{"compound": "Cs2LaInBr6", "space_group": "P21/c", "method": "r²SCAN+rVV10", "average Cs Bader charge [e]": 0.86, "average La Bader charge [e]": 2.00, "average In Bader charge [e]": 0.75, "average Br Bader charge [e]": -0.74}